Simulation summary

- (110) cubic MnPd2Li surface in Fm-3m, 4.3 Å film: SevenNet-0 (machine-learned potential) surface energy per unit area 1.0 J m⁻²
- orthorhombic Sn3ZnO4 in Pmm2, two-dimensional (2D) nanosheet, 2 layers: r2SCAN+D3(BJ) (remark: doubtful) ionisation energy 4.1 eV
- TaW2 in P-3m1, (10-10) surface, 11.8 Å film: GGA-PBEsol work function φ 4.3 eV
- (10-10) rhombohedral RhPt surface in R-3m, 4.7 Å film: GGA-PBE N(E) within ~0.2 eV of E_F 1.969 states/eV per atom
- hexagonal KNa4Ba in P-6m2: GGA-PBEsol atomic volume 45 Å^3/atom
- GaN, under +2% of biaxial strain in the (0001) plane: HSE theoretical maximum gap around the Fermi energy 2.943 eV, theoretical occupied-unoccupied gap 2.943 eV [measured: unstrained GaN (wurtzite, P63mc): band gap = 3.39 eV (298 K)]
- CsSi in Cmcm, (001) surface, 5.8 Å film: AM05 N(E) within ~0.2 eV of E_F 1.040 states/eV per atom
- monoclinic Ga2Al2As3P in Pm: DFT-LDA atomic volume 22 Å^3/atom
- (001) monoclinic Sr2HfZrO6 surface in P2_1/c, 8.8 Å film: GGA-PBEsol EA 2.3 eV
- rhombohedral BN: DFT-LDA (remark: doubtful: it includes the strain energy of another functional's geometry) heat of formation -1.7 eV per atom [measured: formation enthalpy = -247.6 kJ/mol (r-BN (rhombohedral), 298 K, derived from measured w-BN to r-BN transformation enthalpy, transformation enthalpy calorimetry)]
- InSe, two-dimensional (2D) nanosheet: r²SCAN theoretical E_gap 2.0 eV
- PtSSe, two-dimensional (2D) nanosheet: optB88-vdW N(E) within ~0.4 eV of E_F 0.004 states/eV per atom
- MgZn3O4 in Pm, Ni substituting for Zn (site 2 of 6), 1 in 12: r2SCAN+rVV10 net spin magnetization integrated over the cell 2 μB, maximum atom-resolved spin moment 1.669 μB
- (010) orthorhombic Al3AsSb2 surface in Imm2, 12.7 Å film: HSE EA 4.0 eV
- (010) orthorhombic SnGe2C3 surface in Imm2, 15.0 Å film, hydrogen-capped: GGA-PBEsol surface energy referenced to the bulk and molecular H2 -0.276 J m⁻²
- (11-20) rhombohedral InAlPAs surface in R3m, 8.2 Å film: GGA-PBE surface energy per unit area 0.5 J m⁻²